| Formula | Symmetry | Theory | Average electron effective mass [m₀] |
|---|---|---|---|
| C₇H₁₀CoN₂O₁₁ | P1̄, #2 | r²SCAN+U+rVV10 | 28.00 |
| Ba2Cd(OH)6 | P21/c | DFT-r2SCAN | 0.42 |
| NpS₂ | Fm3̄m, #225 | DFT-r2SCAN | 5.90 |
| C₁₇H₁₃F₃O₂S | P1̄, #2 | r²SCAN+rVV10 | 3.20 |
| RbNpS2 | P63/mmc | r²SCAN+rVV10 | 0.48 |
| K₂CeAcTe₄ | P2/m, #10 | r²SCAN+rVV10 | 30.00 |
| Ba₆Rh₅O₁₅ | R32, #155 | DFT-r2SCAN | 22.00 |
| Mn₂GaCr₃O₈ | R3̄m, #166 | r²SCAN+U | 1.00 |